Relaxed structures from a DFT study of Ca on Hf's site in HfZrO4 (P-1)

They can include metastable forms and reference structures, such as a clean host or a free molecule. Learned potentials proposed many of the starting structures, and made any amorphous part.

A periodic cell (CaHf11O48Zr12, charge -2), relaxed in r2SCAN:
72
Lattice="-6.0065 5.1987 -5.2178 -6.0416 -5.2094 -5.2139 -3.3502 0.0228 10.493" pbc="T T T"
O -8.514 -0.899 -6.967
Zr -10.246 0.228 -6.739
Hf -7.348 -2.41 -6.281
Hf -7.333 2.832 -6.284
O -9.059 1.758 -6.007
O -10.93 -1.275 -5.307
O -6.393 -4.004 -5.192
O -11.371 1.294 -5.053
O -6.262 1.315 -5.083
O -8.116 -1.771 -4.36
O -8.076 3.472 -4.389
Hf -9.836 -2.821 -4.119
Hf -9.803 2.396 -4.103
Zr -12.05 -0.215 -3.673
Zr -6.92 -0.229 -3.677
O -8.641 0.88 -3.402
O -10.469 -1.36 -2.701
O -5.307 3.84 -2.71
O -5.421 -1.25 -2.584
O -10.934 1.352 -2.467
O -5.834 1.384 -2.478
O -5.925 -3.915 -2.379
O -12.772 -0.886 -1.762
O -7.708 -0.898 -1.757
O -2.5 -0.86 -1.778
O -7.626 4.319 -1.774
Zr -9.38 0.225 -1.477
Zr -4.253 0.212 -1.504
Zr -14.499 0.266 -1.459
Hf -6.465 -2.384 -1.064
Hf -6.453 2.83 -1.067
O -8.213 -3.441 -0.787
O -8.168 1.74 -0.78
O -3.081 1.776 -0.811
O -10.041 -1.282 -0.087
O -4.884 -1.274 -0.053
O -5.38 1.273 0.134
O -10.481 1.284 0.162
O -7.22 -1.74 0.845
O -7.183 3.449 0.845
O -12.331 -1.776 0.865
Hf -8.952 -2.804 1.114
Hf -8.927 2.407 1.119
Zr -0.857 -0.178 1.518
Zr -11.179 -0.217 1.589
Zr -6.033 -0.216 1.554
O -7.799 -4.356 1.774
O -7.764 0.883 1.818
O -2.645 0.859 1.793
O -12.867 0.752 1.897
O -9.555 -1.341 2.53
O -4.446 -1.35 2.533
O -9.55 3.86 2.55
O -10.066 -3.802 2.743
O -4.94 1.364 2.75
O -10.063 1.381 2.788
O -6.755 -0.847 3.463
Zr -3.331 0.229 3.727
Zr -8.5 0.243 3.757
Hf -5.588 -2.369 4.185
Hf -5.569 2.825 4.167
O -7.249 -3.481 4.316
O -7.29 1.752 4.457
O -3.892 -1.256 5.125
O -9.249 -1.159 5.121
O -9.084 3.939 5.17
O -4.483 1.287 5.353
O -6.163 -1.68 6.021
Ca -8.061 -2.744 6.374
Hf -8.036 2.408 6.37
Zr -5.115 -0.203 6.772
O -6.882 0.877 7.065

A periodic cell (CaHf11O48Zr12), relaxed in r2SCAN with forces of up to 0.30 eV/Å left:
72
Lattice="-6.0065 5.1987 -5.2178 -6.0416 -5.2094 -5.2139 -3.3502 0.0228 10.493" pbc="T T T"
O -8.608 -0.747 -7.154
Zr -10.355 0.154 -6.563
Hf -7.407 -2.372 -6.323
Hf -7.381 2.803 -6.282
O -9.127 1.754 -6.065
O -6.41 -3.962 -5.196
O -10.964 -1.279 -5.249
O -6.276 1.304 -5.093
O -11.398 1.283 -4.991
O -8.185 -1.678 -4.454
O -8.101 3.477 -4.389
Hf -9.839 -2.814 -4.097
Ca -4.743 -2.669 -4.087
Hf -9.815 2.414 -4.087
Zr -6.939 -0.215 -3.688
Zr -12.081 -0.212 -3.586
O -8.648 0.898 -3.397
O -10.49 -1.355 -2.676
O -5.252 3.887 -2.705
O -5.442 -1.216 -2.565
O -5.844 1.413 -2.479
O -5.751 -3.919 -2.384
O -10.922 1.389 -2.421
O -7.741 -0.955 -1.798
O -7.591 4.325 -1.793
O -12.809 -0.947 -1.734
O -2.5 -0.835 -1.743
Zr -9.36 0.223 -1.485
Zr -4.26 0.222 -1.486
Zr -14.54 0.182 -1.371
Hf -6.449 -2.363 -1.04
Hf -6.474 2.815 -1.048
O -3.121 1.835 -0.833
O -8.131 -3.499 -0.708
O -8.145 1.725 -0.748
O -10.038 -1.28 -0.078
O -4.894 -1.275 -0.034
O -10.428 1.29 0.167
O -5.378 1.278 0.167
O -13.053 0.604 0.491
O -7.239 -1.69 0.827
O -12.301 -1.828 0.908
O -7.214 3.498 0.853
Hf -8.925 -2.825 1.152
Hf -8.905 2.41 1.163
Zr -11.107 -0.248 1.464
Zr -0.85 -0.183 1.511
Zr -6.033 -0.22 1.582
O -2.58 0.934 1.827
O -7.743 0.902 1.877
O -7.737 -4.246 1.976
O -9.6 -1.331 2.504
O -4.414 -1.318 2.555
O -9.536 3.872 2.598
O -10.072 -3.807 2.776
O -4.917 1.347 2.777
O -10.105 1.367 2.764
O -6.79 -0.971 3.49
Zr -3.284 0.259 3.74
Zr -8.511 0.24 3.768
Hf -5.427 -2.301 4.225
Hf -5.572 2.787 4.188
O -7.28 1.706 4.491
O -7.079 -3.627 4.565
O -9.272 -1.176 5.102
O -3.86 -1.245 5.136
O -9.135 3.892 5.2
O -4.441 1.286 5.377
O -6.092 -1.748 6.095
Hf -8.036 2.393 6.39
Zr -5.122 -0.183 6.815
O -6.901 0.842 7.072

A periodic cell (CaHf11O48Zr12, charge +2), relaxed in r2SCAN with forces of up to 0.79 eV/Å left:
72
Lattice="-6.0065 5.1987 -5.2178 -6.0416 -5.2094 -5.2139 -3.3502 0.0228 10.493" pbc="T T T"
O -8.608 -0.784 -7.165
Zr -10.36 0.154 -6.581
Hf -7.412 -2.365 -6.321
Hf -7.39 2.793 -6.29
O -9.109 1.73 -6.068
O -10.966 -1.275 -5.256
O -6.369 -3.95 -5.24
O -6.268 1.326 -5.099
O -11.388 1.292 -4.994
O -8.204 -1.655 -4.474
O -8.12 3.511 -4.427
Hf -9.846 -2.808 -4.098
Ca -4.807 -2.647 -4.073
Hf -9.818 2.423 -4.094
Zr -6.947 -0.197 -3.692
Zr -12.064 -0.179 -3.593
O -8.635 0.933 -3.379
O -10.517 -1.341 -2.671
O -5.264 3.893 -2.708
O -5.457 -1.193 -2.563
O -5.836 1.42 -2.486
O -5.772 -3.918 -2.385
O -10.928 1.369 -2.413
O -7.77 -0.997 -1.828
O -2.537 -0.874 -1.811
O -7.62 4.287 -1.824
O -12.875 -0.971 -1.745
Zr -9.344 0.221 -1.481
Zr -4.276 0.225 -1.486
Hf -6.46 2.816 -1.057
Hf -6.452 -2.368 -1.043
O -3.097 1.799 -0.82
O -8.105 -3.551 -0.669
O -8.11 1.7 -0.724
O -12.956 1.216 -0.475
O -10.02 -1.29 -0.068
O -4.894 -1.273 -0.041
O -10.393 1.289 0.173
O -5.376 1.287 0.162
O -12.34 -1.731 0.847
O -7.257 -1.657 0.802
O -12.923 0.685 0.846
O -7.242 3.563 0.844
Hf -8.918 -2.825 1.143
Hf -8.884 2.406 1.155
Zr -11.005 -0.235 1.512
Zr -0.851 -0.172 1.509
Zr -6.02 -0.217 1.573
O -2.557 0.965 1.838
O -7.716 0.924 1.901
O -7.686 -4.15 2.08
O -9.561 -1.355 2.536
O -4.424 -1.33 2.552
O -9.574 3.872 2.563
O -10.12 -3.824 2.725
O -4.905 1.346 2.766
O -10.081 1.354 2.768
O -6.807 -1.016 3.482
Zr -8.666 -5.028 3.75
Zr -3.289 0.249 3.729
Zr -8.491 0.235 3.786
Hf -5.417 -2.336 4.206
Hf -5.544 2.791 4.167
O -7.247 1.705 4.499
O -3.902 -1.259 5.126
O -9.288 -1.159 5.113
O -9.14 3.918 5.186
O -4.449 1.296 5.355
O -6.183 -1.743 6.016
Hf -8.073 2.424 6.378
Zr -5.159 -0.184 6.758
O -6.881 0.91 7.056

A periodic cell (CaHf11O48Zr12, charge +1, atomic moments summing to 0.9 μB), relaxed in r2SCAN with forces of up to 0.32 eV/Å left:
72
Lattice="-6.0065 5.1987 -5.2178 -6.0416 -5.2094 -5.2139 -3.3502 0.0228 10.493" pbc="T T T"
O -8.597 -0.806 -7.137
Zr -10.345 0.183 -6.622
Hf -7.444 -2.36 -6.316
Hf -7.316 2.811 -6.298
O -9.059 1.722 -6.048
O -10.976 -1.273 -5.3
O -6.478 -3.989 -5.242
O -11.381 1.283 -5.052
O -6.241 1.359 -5.08
O -8.176 -1.718 -4.443
O -8.09 3.478 -4.441
Ca -4.944 -2.707 -4.188
Hf -9.855 -2.83 -4.123
Hf -9.804 2.41 -4.145
Zr -12.087 -0.234 -3.662
Zr -6.944 -0.177 -3.706
O -8.652 0.903 -3.41
O -10.488 -1.37 -2.712
O -5.285 3.905 -2.724
O -5.452 -1.227 -2.609
O -10.954 1.34 -2.5
O -5.814 1.417 -2.494
O -5.811 -3.925 -2.421
O -12.767 -0.869 -1.76
O -7.721 -0.928 -1.796
O -2.514 -0.864 -1.812
O -7.67 4.293 -1.804
Zr -9.355 0.198 -1.512
Zr -4.289 0.2 -1.52
Zr -14.498 0.253 -1.437
Hf -6.459 -2.377 -1.077
Hf -6.496 2.814 -1.076
O -3.14 1.814 -0.884
O -8.165 -3.5 -0.784
O -8.194 1.748 -0.78
O -9.992 -1.311 -0.089
O -4.883 -1.274 -0.077
O -10.452 1.214 0.109
O -5.395 1.268 0.142
O -7.193 -1.742 0.838
O -7.255 3.478 0.822
O -12.346 -1.642 0.853
Hf -8.895 -2.824 1.076
Hf -8.933 2.385 1.135
Zr -10.979 -0.281 1.549
Zr -0.902 -0.194 1.5
Zr -6.019 -0.211 1.561
O -7.799 -4.337 1.835
O -7.742 0.864 1.833
O -2.654 0.883 1.807
O -12.419 1.479 1.861
O -9.543 -1.372 2.517
O -4.439 -1.374 2.524
O -9.532 3.87 2.57
O -10.117 -3.824 2.705
O -4.945 1.347 2.762
O -9.989 1.351 2.79
O -6.719 -0.891 3.598
Zr -3.368 0.217 3.73
Zr -8.436 0.271 3.792
Hf -5.549 -2.497 4.081
Hf -5.557 2.839 4.158
O -7.235 -3.501 4.44
O -7.274 1.807 4.464
O -9.324 -1.112 5.08
O -4.21 -1.288 5.209
O -9.085 3.955 5.183
O -4.456 1.298 5.351
Hf -8.022 2.444 6.365
O -6.02 -2.496 6.657
Zr -5.05 -0.087 6.863
O -6.908 0.759 6.946

A periodic cell (CaHf23O96Zr24, charge -2), relaxed in r2SCAN:
144
Lattice="4.2063 -10.4216 -5.2528 -4.2767 -10.3946 5.2606 -6.9153 -0.0147 -10.4522" pbc="T T T"
Zr -3.57 -10.616 -14.184
O -2.592 -9.145 -12.872
O -4.349 -11.324 -12.259
O -4.387 -6.133 -12.253
Zr -0.911 -10.201 -12.017
Hf -3.158 -12.811 -11.556
Hf -3.137 -7.611 -11.556
O -4.878 -13.887 -11.256
O -4.879 -8.681 -11.255
O -6.723 -11.683 -10.559
O -1.582 -11.708 -10.584
O -6.716 -6.495 -10.556
O -6.652 -1.309 -10.558
O -2.034 -9.139 -10.325
O -3.904 -12.158 -9.65
O -3.892 -6.96 -9.647
Ca -5.657 -18.389 -9.35
Hf -5.628 -13.232 -9.353
Hf -5.615 -8.035 -9.36
Hf -0.473 -8.035 -9.381
Hf -5.592 -2.831 -9.364
Zr -2.713 -15.849 -8.957
Zr -7.87 -15.844 -8.907
Zr -7.85 -10.636 -8.917
Zr -2.702 -10.642 -8.949
Zr -7.835 -5.438 -8.916
Zr -2.686 -5.45 -8.942
O -4.465 -14.746 -8.651
O 0.692 -9.557 -8.684
O -4.424 -9.541 -8.66
O -4.422 -4.355 -8.664
O -1.118 -11.767 -7.969
O -6.249 -6.57 -7.951
O -1.097 -6.579 -7.958
O -6.247 -11.76 -7.949
O -6.229 -1.388 -7.941
O -6.372 -16.866 -7.818
O -6.775 -14.229 -7.708
O -1.609 -14.244 -7.721
O -6.723 -9.068 -7.73
O -1.606 -9.064 -7.723
O -6.731 -3.864 -7.712
O -3.448 -16.486 -7.016
O -8.571 -11.307 -7.013
O -3.422 -11.287 -7.02
O 1.707 -11.284 -7.036
O -8.559 -6.069 -7.01
O -3.394 -6.087 -7.022
Zr -0.025 -10.192 -6.754
Zr -5.2 -15.411 -6.74
Zr -5.163 -10.191 -6.738
Zr -5.137 -4.992 -6.739
Hf -2.288 -18.003 -6.326
Hf -7.403 -12.795 -6.294
Hf -2.266 -12.803 -6.312
Hf -7.393 -7.593 -6.292
Hf -2.238 -7.603 -6.312
O -9.056 -8.702 -6.162
O 1.127 -8.648 -6.064
O -4.002 -19.07 -6.026
O -9.122 -13.884 -6.005
O -3.981 -13.869 -6.028
O -3.948 -8.682 -6.031
O -3.935 -3.48 -6.022
O -0.716 -16.895 -5.353
O -5.699 -6.478 -5.353
O -5.831 -16.902 -5.289
O -5.82 -11.702 -5.336
O -0.693 -11.691 -5.345
O -0.676 -6.486 -5.343
O -6.301 -14.351 -5.098
O -1.167 -14.336 -5.108
O -6.271 -9.141 -5.106
O -1.163 -9.141 -5.109
O -6.266 -3.922 -5.101
O -1.128 -3.936 -5.112
O -7.966 -6.901 -4.454
O -3.024 -17.359 -4.415
O -8.123 -12.198 -4.379
O -3.011 -12.153 -4.408
O 2.124 -12.143 -4.436
O -2.98 -6.962 -4.404
O 2.116 -6.962 -4.422
O -2.964 -1.762 -4.397
Hf -4.737 -13.226 -4.134
Hf 0.409 -13.217 -4.146
Hf -4.724 -8.017 -4.139
Hf 0.412 -8.027 -4.143
Hf -4.698 -2.811 -4.131
Zr -1.837 -15.84 -3.704
Zr -6.969 -10.634 -3.668
Zr -1.821 -10.633 -3.702
Zr -1.804 -5.429 -3.706
O 1.558 -14.738 -3.452
O -3.568 -14.737 -3.424
O -8.661 -9.681 -3.36
O 1.564 -9.552 -3.449
O -3.553 -9.54 -3.428
O -3.536 -4.337 -3.426
O -0.256 -16.967 -2.748
O -5.346 -11.777 -2.702
O -0.242 -11.77 -2.727
O -5.338 -6.554 -2.71
O -0.237 -6.567 -2.729
O -0.768 -19.446 -2.539
O -5.869 -14.262 -2.475
O -0.746 -14.255 -2.489
O -0.733 -9.054 -2.491
O -5.851 -9.044 -2.483
O -0.72 -3.844 -2.493
O -2.567 -16.488 -1.793
O -2.538 -11.273 -1.777
O -2.522 -6.066 -1.776
O -7.64 -11.3 -1.717
Zr -4.28 -15.393 -1.499
Zr 0.828 -15.382 -1.509
Zr -4.278 -10.184 -1.507
Zr 0.867 -10.185 -1.521
Zr -4.253 -4.969 -1.498
Zr 0.866 -4.984 -1.516
Hf -1.382 -18.01 -1.068
Hf -6.49 -12.802 -1.051
Hf -1.371 -12.793 -1.07
Hf -1.359 -7.593 -1.077
Hf -1.327 -2.372 -1.072
O -3.096 -13.865 -0.792
O -3.091 -8.649 -0.813
O -3.057 -3.447 -0.797
O 0.06 -16.784 -0.157
O -4.928 -11.681 -0.083
O -0.432 -19.608 0.022
O -0.29 -14.285 0.139
O -5.406 -9.125 0.12
O -0.281 -9.121 0.121
O -0.256 -3.925 0.124
O -2.124 -12.149 0.822
O -2.115 -6.945 0.823
Hf -3.843 -13.214 1.12
Hf -3.838 -8.016 1.1
Zr -6.056 -10.618 1.549
O -2.691 -14.727 1.822
O -2.69 -9.562 1.759
O -4.485 -11.756 2.529
Zr -3.382 -10.14 3.741

A periodic cell (CaHf23O96Zr24), relaxed in r2SCAN with forces of up to 0.10 eV/Å left:
144
Lattice="4.2063 -10.4216 -5.2528 -4.2767 -10.3946 5.2606 -6.9153 -0.0147 -10.4522" pbc="T T T"
Zr -3.574 -10.629 -14.199
O -2.42 -9.155 -12.895
O -4.314 -11.317 -12.264
O -4.403 -6.14 -12.263
Zr -1.015 -10.274 -11.861
Hf -3.135 -7.591 -11.556
Hf -3.19 -12.84 -11.549
O -4.877 -13.915 -11.254
O -4.841 -8.701 -11.255
O -6.719 -11.691 -10.56
O -6.715 -6.511 -10.556
O -6.694 -1.366 -10.561
O -1.617 -11.716 -10.547
O -2.051 -9.153 -10.296
O -3.884 -6.951 -9.66
O -3.915 -12.17 -9.644
Hf -5.644 -13.229 -9.351
Hf -5.607 -8.027 -9.378
Hf -0.48 -8.025 -9.383
Hf -5.595 -2.847 -9.367
Ca -5.678 -18.3 -9.328
Zr -7.897 -15.831 -8.918
Zr -2.715 -15.831 -8.935
Zr -2.722 -10.653 -8.909
Zr -7.853 -10.628 -8.911
Zr -7.843 -5.453 -8.922
Zr -2.677 -5.441 -8.948
O -4.476 -14.762 -8.662
O -4.425 -9.535 -8.659
O 0.685 -9.549 -8.702
O -4.42 -4.359 -8.673
O -1.12 -11.781 -7.962
O -1.094 -6.575 -7.969
O -6.217 -6.534 -7.952
O -6.18 -1.353 -7.951
O -6.256 -11.741 -7.949
O -6.395 -16.845 -7.812
O -1.606 -14.257 -7.715
O -6.779 -14.223 -7.721
O -1.602 -9.062 -7.718
O -6.71 -9.026 -7.724
O -6.734 -3.851 -7.716
O 1.688 -11.315 -7.071
O -3.447 -16.475 -7.011
O -8.597 -11.363 -7.041
O -3.419 -11.287 -7.007
O -8.585 -6.183 -7
O -3.371 -6.055 -7.018
Zr -5.14 -10.174 -6.76
Zr -0.03 -10.196 -6.757
Zr -5.102 -4.954 -6.755
Zr -5.198 -15.405 -6.743
Hf -2.301 -18.015 -6.342
Hf -7.415 -12.824 -6.307
Hf -2.252 -12.813 -6.304
Hf -2.221 -7.593 -6.316
Hf -7.228 -7.517 -6.287
O -4.055 -19.078 -6.123
O 1.135 -8.67 -6.06
O -3.959 -3.4 -6.067
O -9.125 -13.897 -5.998
O -3.981 -13.861 -6.036
O -3.935 -8.659 -6.044
O -8.869 -8.859 -5.93
O -0.723 -16.905 -5.357
O -5.668 -6.457 -5.369
O -5.831 -16.907 -5.296
O -5.823 -11.69 -5.348
O -0.688 -11.693 -5.339
O -0.663 -6.466 -5.346
O -6.294 -14.352 -5.109
O -1.173 -14.342 -5.104
O -6.213 -9.125 -5.128
O -1.158 -9.134 -5.107
O -6.252 -3.916 -5.098
O -1.165 -3.893 -5.142
O -8.822 -9.821 -4.794
O -3.019 -1.679 -4.494
O -3.036 -17.381 -4.439
O -8.1 -12.232 -4.363
O -3.013 -12.151 -4.41
O 2.11 -12.14 -4.436
O -7.897 -6.961 -4.413
O 2.114 -6.955 -4.439
O -2.967 -6.947 -4.412
Hf -4.719 -13.245 -4.145
Hf 0.402 -13.231 -4.136
Hf -4.685 -8 -4.131
Hf 0.417 -8.026 -4.143
Hf -4.689 -2.818 -4.118
Zr -6.892 -10.658 -3.815
Zr -1.844 -15.858 -3.713
Zr -1.812 -10.635 -3.705
Zr -1.792 -5.414 -3.719
O -3.573 -14.749 -3.435
O 1.572 -14.742 -3.426
O -3.545 -9.522 -3.422
O 1.605 -9.527 -3.433
O -3.525 -4.316 -3.436
O -0.262 -16.978 -2.751
O -5.384 -11.751 -2.753
O -0.237 -11.77 -2.724
O -5.336 -6.561 -2.709
O -0.236 -6.563 -2.734
O -0.765 -19.469 -2.533
O -0.746 -14.262 -2.492
O -5.872 -14.23 -2.488
O -5.897 -9.058 -2.528
O -0.714 -9.061 -2.492
O -0.73 -3.837 -2.509
O -7.733 -11.162 -1.921
O -2.581 -16.495 -1.808
O -2.56 -11.286 -1.803
O -2.529 -6.081 -1.797
Zr -4.288 -15.375 -1.503
Zr 0.812 -15.395 -1.514
Zr -4.277 -10.171 -1.522
Zr 0.876 -10.189 -1.519
Zr -4.255 -4.991 -1.494
Zr 0.852 -4.988 -1.521
Hf -1.398 -18.016 -1.08
Hf -1.372 -12.783 -1.078
Hf -6.53 -12.736 -1.112
Hf -1.36 -7.594 -1.085
Hf -1.361 -2.4 -1.079
O -3.092 -13.867 -0.79
O -3.067 -8.693 -0.775
O -3.065 -3.471 -0.78
O 0.064 -16.798 -0.159
O -4.958 -11.665 -0.121
O -0.4 -19.604 0.015
O -0.3 -14.286 0.131
O -5.409 -9.118 0.106
O -0.263 -9.124 0.118
O -0.264 -3.951 0.12
O -2.159 -12.089 0.79
O -2.129 -6.924 0.797
Hf -3.857 -13.202 1.093
Hf -3.835 -8.02 1.111
Zr -6.064 -10.599 1.538
O -2.699 -14.699 1.821
O -2.619 -9.453 1.912
O -4.474 -11.738 2.524
Zr -3.408 -10.244 3.781

A periodic cell (CaHf23O96Zr24, charge +1, atomic moments summing to 0.9 μB), relaxed in r2SCAN with forces of up to 0.18 eV/Å left:
144
Lattice="4.2063 -10.4216 -5.2528 -4.2767 -10.3946 5.2606 -6.9153 -0.0147 -10.4522" pbc="T T T"
Zr -3.604 -10.633 -14.186
O -2.475 -9.155 -12.883
O -4.325 -11.304 -12.239
O -4.4 -6.114 -12.243
Zr -0.992 -10.23 -11.88
Hf -3.149 -7.589 -11.55
Hf -3.19 -12.813 -11.536
O -4.896 -13.864 -11.259
O -4.858 -8.686 -11.26
O -6.665 -1.307 -10.557
O -6.717 -11.699 -10.547
O -1.603 -11.682 -10.55
O -6.711 -6.488 -10.54
O -2.047 -9.137 -10.298
O -3.898 -6.94 -9.652
O -3.888 -12.2 -9.601
Ca -5.876 -18.338 -9.395
Hf -5.639 -13.234 -9.352
Hf -5.602 -8.029 -9.389
Hf -0.485 -8.017 -9.357
Hf -5.592 -2.8 -9.355
Zr -7.921 -15.812 -8.907
Zr -7.868 -10.652 -8.938
Zr -2.71 -10.641 -8.904
Zr -7.833 -5.426 -8.894
Zr -2.713 -5.428 -8.923
Zr -2.641 -15.727 -8.831
O -4.506 -14.903 -8.749
O -4.43 -9.545 -8.657
O 0.677 -9.542 -8.672
O -4.431 -4.307 -8.62
O -1.128 -11.802 -7.943
O -6.253 -11.749 -7.943
O -6.244 -6.575 -7.935
O -1.143 -6.568 -7.943
O -6.19 -1.337 -7.935
O -6.408 -16.859 -7.82
O -6.731 -9.067 -7.764
O -1.651 -14.289 -7.721
O -6.755 -14.215 -7.712
O -1.622 -9.062 -7.706
O -6.742 -3.844 -7.683
O -3.465 -16.508 -7.026
O -8.585 -11.309 -7.038
O -3.409 -11.273 -6.983
O 1.687 -11.293 -7.045
O -3.458 -6.077 -6.998
O -8.545 -6.107 -6.879
Zr -5.138 -10.209 -6.755
Zr -5.242 -15.428 -6.732
Zr -0.037 -10.188 -6.74
Zr -5.174 -4.98 -6.719
Hf -7.362 -7.708 -6.4
Hf -2.271 -18.028 -6.303
Hf -7.411 -12.777 -6.302
Hf -2.26 -12.802 -6.278
Hf -2.259 -7.591 -6.299
O -3.982 -13.893 -6.059
O 1.103 -8.646 -6.052
O -4.009 -19.103 -6.025
O -9.102 -13.871 -5.965
O -9.033 -8.723 -6.037
O -3.996 -8.631 -6.036
O -3.965 -3.445 -6.034
O -5.841 -16.898 -5.288
O -0.717 -16.896 -5.335
O -5.79 -11.73 -5.33
O -0.69 -11.687 -5.324
O -0.705 -6.466 -5.324
O -6.046 -6.49 -5.245
O -6.321 -14.344 -5.092
O -1.168 -14.337 -5.109
O -6.249 -9.195 -5.15
O -1.188 -9.125 -5.098
O -6.245 -3.898 -5.07
O -1.173 -3.9 -5.116
O -3.008 -1.689 -4.465
O -3.038 -17.359 -4.427
O -3.012 -12.17 -4.407
O 2.121 -12.151 -4.418
O -8.174 -12.019 -4.414
O 2.103 -6.957 -4.416
O -3.041 -6.915 -4.405
Hf -4.717 -13.272 -4.147
Hf 0.405 -13.225 -4.127
Hf -4.723 -8.02 -4.116
Hf 0.397 -8.018 -4.129
Hf -4.67 -2.795 -4.123
O -7.82 -7.753 -3.774
Zr -1.838 -15.844 -3.696
Zr -6.788 -10.692 -3.705
Zr -1.814 -10.631 -3.701
Zr -1.804 -5.412 -3.695
O -3.581 -14.76 -3.425
O 1.566 -14.752 -3.421
O -3.552 -9.538 -3.439
O 1.57 -9.538 -3.433
O -8.224 -8.987 -3.389
O -3.543 -4.308 -3.4
O -0.265 -16.961 -2.736
O -5.337 -11.786 -2.714
O -0.231 -11.769 -2.716
O -0.241 -6.553 -2.716
O -5.325 -6.549 -2.678
O -0.772 -19.438 -2.534
O -0.753 -14.257 -2.49
O -5.887 -14.243 -2.472
O -5.792 -9.067 -2.468
O -0.731 -9.049 -2.487
O -0.734 -3.831 -2.485
O -7.712 -11.224 -1.864
O -2.605 -16.492 -1.801
O -2.531 -11.274 -1.786
O -2.516 -6.063 -1.761
Zr -4.307 -15.377 -1.488
Zr 0.819 -15.381 -1.499
Zr -4.232 -10.165 -1.477
Zr 0.857 -10.189 -1.517
Zr -4.217 -4.986 -1.461
Zr 0.857 -4.965 -1.495
Hf -1.434 -17.999 -1.084
Hf -6.528 -12.767 -1.07
Hf -1.377 -12.8 -1.073
Hf -1.344 -7.588 -1.065
Hf -1.339 -2.366 -1.07
O -3.109 -13.867 -0.787
O -3.072 -8.643 -0.787
O -3.054 -3.449 -0.773
O 0.014 -16.764 -0.165
O -4.958 -11.661 -0.099
O -0.467 -19.621 0.014
O -0.301 -14.277 0.142
O -5.401 -9.108 0.133
O -0.268 -9.124 0.111
O -0.248 -3.918 0.152
O -2.155 -12.126 0.8
O -2.098 -6.934 0.858
Hf -3.872 -13.194 1.11
Hf -3.832 -7.998 1.12
Zr -6.062 -10.59 1.557
O -2.707 -14.688 1.843
O -2.669 -9.521 1.803
O -4.492 -11.736 2.526
Zr -3.399 -10.149 3.737

A periodic cell (CaHf11O48Zr12, charge +1, net moment 1 μB), relaxed in HSE06 with forces of up to 0.24 eV/Å left:
72
Lattice="-6.0065 5.1987 -5.2178 -6.0416 -5.2094 -5.2139 -3.3502 0.0228 10.493" pbc="T T T"
O -8.605 -0.796 -7.145
Zr -10.346 0.179 -6.616
Hf -7.441 -2.355 -6.316
Hf -7.326 2.822 -6.298
O -9.076 1.717 -6.029
O -10.977 -1.268 -5.296
O -6.459 -3.997 -5.229
O -11.389 1.265 -5.057
O -6.244 1.342 -5.089
O -8.17 -1.696 -4.448
O -8.093 3.499 -4.444
Ca -4.952 -2.715 -4.189
Hf -9.848 -2.832 -4.119
Hf -9.798 2.404 -4.144
Zr -12.093 -0.238 -3.655
Zr -6.936 -0.179 -3.704
O -8.624 0.914 -3.389
O -10.498 -1.361 -2.709
O -5.308 3.899 -2.71
O -5.44 -1.227 -2.63
O -10.938 1.331 -2.511
O -5.8 1.399 -2.5
O -5.799 -3.939 -2.423
O -12.788 -0.877 -1.767
O -7.715 -0.923 -1.81
O -2.515 -0.85 -1.819
O -7.687 4.293 -1.806
Zr -9.347 0.2 -1.521
Zr -4.278 0.196 -1.524
Zr -14.492 0.258 -1.434
Hf -6.454 -2.379 -1.087
Hf -6.494 2.813 -1.081
O -3.135 1.799 -0.864
O -8.168 -3.506 -0.783
O -8.197 1.735 -0.772
O -9.99 -1.294 -0.09
O -4.886 -1.269 -0.091
O -10.46 1.213 0.105
O -5.395 1.262 0.143
O -7.189 -1.719 0.822
O -12.342 -1.639 0.844
O -7.258 3.494 0.813
Hf -8.884 -2.815 1.083
Hf -8.942 2.388 1.133
Zr -10.989 -0.277 1.54
Zr -0.899 -0.193 1.509
Zr -6.027 -0.205 1.56
O -7.735 0.877 1.842
O -2.627 0.897 1.831
O -12.448 1.427 1.814
O -7.773 -4.321 1.856
O -9.558 -1.36 2.52
O -4.453 -1.358 2.522
O -9.542 3.886 2.568
O -10.093 -3.825 2.718
O -4.93 1.339 2.761
O -10 1.351 2.778
O -6.751 -0.9 3.548
Zr -3.361 0.223 3.724
Zr -8.445 0.268 3.776
Hf -5.557 -2.492 4.056
Hf -5.557 2.84 4.159
O -7.243 -3.497 4.444
O -7.267 1.77 4.475
O -9.303 -1.117 5.085
O -4.25 -1.277 5.221
O -9.085 3.96 5.186
O -4.441 1.302 5.357
Hf -8.024 2.438 6.367
O -6.06 -2.575 6.698
Zr -5.034 -0.063 6.883
O -6.875 0.785 6.979
